Simulation summary

LAK on r2SCAN geometries predicts that a Ga atom (neighbours O at 1.86, 1.86 and 1.89 Å; nearest metal Ga at 3.08 Å; 1.73 Å from the defect) with the most spin in its sphere at an O vacancy (charge +1; the missing O was bonded to 1 In, 1 Ga and 1 Zn; nearest metals Ga at 1.7 Å, Zn at 2.0 Å, In at 2.5 Å, Ga at 3.1 Å and In at 3.5 Å) in amorphous mixed oxide of indium, gallium and zinc in the atomic proportions 1:3:2 (remark: not checked against measurements; a learned potential made the glass; the isotropic part lacks core polarization; this form is never the stable one in HSE06) has an isotropic component of the ⁶⁹Ga hyperfine coupling tensor of 1534 MHz, a ⁶⁹Ga principal hyperfine coupling (smallest in magnitude) of 1469 MHz, a principal ⁶⁹Ga HFCC (middle in magnitude) of 1470 MHz and a principal ⁶⁹Ga HFCC (largest in magnitude) of 1663 MHz.
HSE06 on r2SCAN geometries predicts that a Ga atom (neighbours O at 1.90, 1.92, 1.95, 1.96 and 2.09 Å; nearest metal Ga at 2.80 Å; 2.12 Å from the defect) at an O vacancy (charge +1; the missing O was bonded to 3 Ga and 1 Zn; nearest metals Ga at 1.7 Å, Ga at 2.1 Å, Ga at 2.1 Å, Zn at 2.7 Å and Ga at 3.5 Å) in amorphous gallium-zinc oxide (5:1 Ga:Zn) (remark: not checked against measurements; a learned potential made the glass; this method's Ga and In couplings were 30 to 70% too small in two measured radicals; the isotropic part lacks core polarization; this form is never the stable one in HSE06) has an isotropic component of the ⁶⁹Ga hyperfine coupling tensor of 42.3 MHz, a ⁶⁹Ga principal hyperfine coupling (smallest in magnitude) of 34.9 MHz, a principal ⁶⁹Ga HFCC (middle in magnitude) of 35.8 MHz and a principal ⁶⁹Ga HFCC (largest in magnitude) of 56.3 MHz.
LAK on r2SCAN geometries gives a Ga atom (neighbours O at 1.88, 1.90, 1.94, 1.97 and 2.19 Å; nearest metal In at 3.12 Å; 3.05 Å from the defect) at an O vacancy holding two H (charge +1; as two H on metals; the missing O was bonded to 1 In and 2 Ga; nearest metals Ga at 1.8 Å, In at 2.4 Å, In at 3.1 Å, Ga at 3.3 Å and Ga at 3.4 Å) in amorphous indium-gallium oxide (1:2 In:Ga) (remark: a learned potential made the glass; the isotropic part lacks core polarization; this form is never the stable one in HSE06) an isotropic component of the ⁶⁹Ga hyperfine coupling tensor of -34.8 MHz, a ⁶⁹Ga principal hyperfine coupling (smallest in magnitude) of -31.2 MHz, a principal ⁶⁹Ga HFCC (middle in magnitude) of -35.9 MHz and a principal ⁶⁹Ga HFCC (largest in magnitude) of -37.2 MHz.
DFT (r2SCAN) predicts that a Ga atom (neighbours O at 1.83, 1.84 and 1.88 Å; nearest metal Ga at 2.78 Å; 1.69 Å from the defect) with the most spin in its sphere at an O vacancy (charge +1; the missing O was bonded to 2 Ga and 1 Zn; nearest metals Ga at 1.7 Å, Ga at 1.8 Å, Zn at 2.6 Å, Zn at 3.2 Å and Ga at 3.3 Å) in amorphous mixed oxide of indium, gallium and zinc in the atomic proportions 1:3:6 (remark: not checked against measurements; a learned potential made the glass; this method's Ga and In couplings were 30 to 70% too small in two measured radicals; the isotropic part lacks core polarization; this form is never the stable one in HSE06) has an isotropic component of the ⁶⁹Ga hyperfine coupling tensor of 803 MHz, a ⁶⁹Ga principal hyperfine coupling (smallest in magnitude) of 744 MHz, a principal ⁶⁹Ga HFCC (middle in magnitude) of 746 MHz and a principal ⁶⁹Ga HFCC (largest in magnitude) of 919 MHz.
HSE06 on r2SCAN geometries predicts that a Ga atom (neighbours O at 1.83, 1.91 and 1.91 Å; nearest metal Ga at 3.04 Å; 1.8 Å from the defect) with the most spin in its sphere at an O vacancy (charge +1; the missing O was bonded to 3 Ga; nearest metals Ga at 1.8 Å, Ga at 1.8 Å, Ga at 2.1 Å, Ga at 3.6 Å and Ga at 3.7 Å) in amorphous indium-gallium oxide (1:5 In:Ga) (remark: not checked against measurements; a learned potential made the glass; this method's Ga and In couplings were 30 to 70% too small in two measured radicals; the isotropic part lacks core polarization; this form is never the stable one in HSE06) has an isotropic component of the ⁶⁹Ga hyperfine coupling tensor of 2559 MHz, a ⁶⁹Ga principal hyperfine coupling (smallest in magnitude) of 2489 MHz, a principal ⁶⁹Ga HFCC (middle in magnitude) of 2492 MHz and a principal ⁶⁹Ga HFCC (largest in magnitude) of 2695 MHz.
DFT (r2SCAN) gives a Ga atom (neighbours O at 1.84, 1.85 and 1.89 Å; nearest metal Ga at 3.17 Å; 3.75 Å from the defect) with the most spin in its sphere at an O vacancy holding two H (charge +1; as one H on metal and a hydroxyl; the missing O was bonded to 3 Ga; nearest metals Ga at 2.0 Å, Ga at 2.2 Å, Ga at 2.6 Å, Ga at 2.7 Å and Ga at 2.9 Å) in Ga2O3 in the amorphous state (remark: not checked against measurements; a learned potential made the glass; this method's Ga and In couplings were 30 to 70% too small in two measured radicals; the isotropic part lacks core polarization; this form is never the stable one in HSE06) an isotropic component of the ⁶⁹Ga hyperfine coupling tensor of 2867 MHz, a ⁶⁹Ga principal hyperfine coupling (smallest in magnitude) of 2785 MHz, a principal ⁶⁹Ga HFCC (middle in magnitude) of 2786 MHz and a principal ⁶⁹Ga HFCC (largest in magnitude) of 3031 MHz.
HSE06 on r2SCAN geometries predicts that a Ga atom (neighbours O at 1.83, 1.85, 1.86 and 1.88 Å; nearest metal Zn at 2.83 Å; 2.54 Å from the defect) at interstitial H (charge 0; as H on metal; nearest metals Zn at 1.8 Å, Ga at 2.5 Å, Ga at 2.6 Å, Ga at 2.8 Å and Zn at 2.9 Å) in InGaZnO4 in the amorphous state (remark: a learned potential made the glass; the structure isn't a minimum in HSE06; this method's Ga and In couplings were 30 to 70% too small in two measured radicals; the isotropic part lacks core polarization; this form is never the stable one in HSE06) has an isotropic component of the ⁶⁹Ga hyperfine coupling tensor of -34.3 MHz, a ⁶⁹Ga principal hyperfine coupling (smallest in magnitude) of -33.5 MHz, a principal ⁶⁹Ga HFCC (middle in magnitude) of -34.1 MHz and a principal ⁶⁹Ga HFCC (largest in magnitude) of -35.4 MHz.
DFT (r2SCAN) gives a Ga atom (neighbours O at 1.87, 1.91, 1.93, 2.06 and 2.11 Å; nearest metal Zn at 2.91 Å; 2.4 Å from the defect) at an O vacancy holding one H (charge 0; as H on metal; the missing O was bonded to 2 Ga and 2 Zn; nearest metals Zn at 1.9 Å, Zn at 2.0 Å, Ga at 2.4 Å, Ga at 2.4 Å and Zn at 3.1 Å) in amorphous gallium-zinc oxide (1:1 Ga:Zn) (remark: not checked against measurements; a learned potential made the glass; this method's Ga and In couplings were 30 to 70% too small in two measured radicals; the isotropic part lacks core polarization; this form is never the stable one in HSE06) an isotropic component of the ⁶⁹Ga hyperfine coupling tensor of 63.9 MHz, a ⁶⁹Ga principal hyperfine coupling (smallest in magnitude) of 58.9 MHz, a principal ⁶⁹Ga HFCC (middle in magnitude) of 60.2 MHz and a principal ⁶⁹Ga HFCC (largest in magnitude) of 72.5 MHz.
LAK on r2SCAN geometries predicts that a Ga atom (neighbours O at 1.90, 1.92, 1.94 and 2.07 Å; nearest metal Ga at 2.84 Å; 1.86 Å from the defect) with the most spin in its sphere at an O vacancy (charge +1; the missing O was bonded to 3 In and 1 Ga; nearest metals Ga at 1.9 Å, In at 2.3 Å, In at 2.6 Å, In at 2.6 Å and Ga at 3.2 Å) in amorphous mixed oxide of indium, gallium and zinc in the atomic proportions 1:4:1 (remark: not checked against measurements; a learned potential made the glass; the isotropic part lacks core polarization; this form is never the stable one in HSE06) has an isotropic component of the ⁶⁹Ga hyperfine coupling tensor of 1471 MHz, a ⁶⁹Ga principal hyperfine coupling (smallest in magnitude) of 1425 MHz, a principal ⁶⁹Ga HFCC (middle in magnitude) of 1429 MHz and a principal ⁶⁹Ga HFCC (largest in magnitude) of 1560 MHz.
HSE06 on r2SCAN geometries predicts that a Ga atom (neighbours O at 1.81, 1.83, 1.86 and 1.91 Å; nearest metal Zn at 2.91 Å; 3.21 Å from the defect) at interstitial H (charge 0; as H on metal; nearest metals Zn at 1.7 Å, Zn at 1.9 Å, Zn at 2.9 Å, Zn at 3.0 Å and Ga at 3.1 Å) in amorphous Ga-Zn oxide (Ga:Zn = 1:2) (remark: a learned potential made the glass; this method's Ga and In couplings were 30 to 70% too small in two measured radicals; the isotropic part lacks core polarization; this form is never the stable one in HSE06) has an isotropic component of the ⁶⁹Ga hyperfine coupling tensor of -33.5 MHz, a ⁶⁹Ga principal hyperfine coupling (smallest in magnitude) of -31.8 MHz, a principal ⁶⁹Ga HFCC (middle in magnitude) of -34.1 MHz and a principal ⁶⁹Ga HFCC (largest in magnitude) of -34.7 MHz.
LAK on r2SCAN geometries predicts that a Ga atom (neighbours O at 1.83, 1.83, 1.86 and 1.93 Å; nearest metal In at 2.95 Å; 4.88 Å from the defect) at an O vacancy (charge +1; the missing O was bonded to 1 In, 1 Ga and 1 Zn; nearest metals In at 2.2 Å, Ga at 2.5 Å, Zn at 2.6 Å, Zn at 2.7 Å and In at 3.4 Å) in amorphous mixed oxide of indium, gallium and zinc in the atomic proportions 3:2:1 (remark: not checked against measurements; a learned potential made the glass; it may ionize in a larger cell; the isotropic part lacks core polarization; this form is never the stable one in HSE06) has an isotropic component of the ⁶⁹Ga hyperfine coupling tensor of 145 MHz, a ⁶⁹Ga principal hyperfine coupling (smallest in magnitude) of 142 MHz, a principal ⁶⁹Ga HFCC (middle in magnitude) of 143 MHz and a principal ⁶⁹Ga HFCC (largest in magnitude) of 151 MHz.
DFT (r2SCAN) predicts that a Ga atom (neighbours O at 1.86, 1.89 and 1.91 Å; nearest metal Ga at 3.13 Å; 1.99 Å from the defect) with the most spin in its sphere at an O vacancy (charge +1; the missing O was bonded to 3 Ga; nearest metals Ga at 2.0 Å, Ga at 2.0 Å, Ga at 2.4 Å, In at 3.4 Å and Ga at 3.7 Å) in amorphous indium-gallium oxide (1:1 In:Ga) (remark: not checked against measurements; a learned potential made the glass; it may ionize in a larger cell; this method's Ga and In couplings were 30 to 70% too small in two measured radicals; the isotropic part lacks core polarization; this form is never the stable one in HSE06) has an isotropic component of the ⁶⁹Ga hyperfine coupling tensor of 3431 MHz, a ⁶⁹Ga principal hyperfine coupling (smallest in magnitude) of 3359 MHz, a principal ⁶⁹Ga HFCC (middle in magnitude) of 3360 MHz and a principal ⁶⁹Ga HFCC (largest in magnitude) of 3572 MHz.